| Compound | Space group | System | Method | Summed spin population Σρ(Hf) [electrons] | Summed spin population Σρ(Nb) [electrons] | Summed spin population Σρ(O) [electrons] | Summed spin population Σρ(Zr) [electrons] |
|---|---|---|---|---|---|---|---|
| monoclinic hafnium dioxide | P2₁/c | zirconium-niobium pair (Zr_Hf–Nb_Hf), Q = -1, S = 1, ~C1 | PBEsol on HSE06 geometries | 0.17 | 1.30 | 0.48 | 0.04 |